Computed values

NaInTe2 (space group I-42d) by a fit to the RPA's screening (on r2SCAN's bands) => range-separation parameter 1.06 Å⁻¹
ZnBr3Cl (space group C2/c) by a fit to the RPA's screening (on r2SCAN's bands) => range-separation parameter 1.13 Å⁻¹
6R-PbI2 (space group R-3m) by a fit to the RPA's screening (on r2SCAN's bands) => range-separation parameter 1.11 Å⁻¹
Sn₃AsBr₃ (space group R3m, #160) by a fit to the RPA's screening (on r2SCAN's bands) => range-separation parameter 1.11 Å⁻¹
InSCl (space group Pmmn, #59) by a fit to the RPA's screening (on r2SCAN's bands) => range-separation parameter 1.26 Å⁻¹
γ′-GaSe by a fit to the RPA's screening (on r2SCAN's bands) => range-separation parameter 1.20 Å⁻¹
NaZr₂N₃ (space group Immm, #71) by a fit to the RPA's screening (on r2SCAN's bands) => range-separation parameter 1.41 Å⁻¹
TlSmO2 (space group R-3m) by a fit to the RPA's screening (on r2SCAN's bands) => range-separation parameter 1.30 Å⁻¹
NaLaSe₂ (space group R3̄m, #166) by a fit to the RPA's screening (on r2SCAN's bands) => range-separation parameter 1.18 Å⁻¹
CsCaI₃ (space group Cmcm, #63) by a fit to the RPA's screening (on r2SCAN's bands) => range-separation parameter 1.17 Å⁻¹
Li₄AgCl₅ (space group I4/mmm, #139) by a fit to the RPA's screening (on r2SCAN's bands) => range-separation parameter 1.30 Å⁻¹
KBaTiTaO6 (space group R3m) by a fit to the RPA's screening (on r2SCAN's bands) => range-separation parameter 1.43 Å⁻¹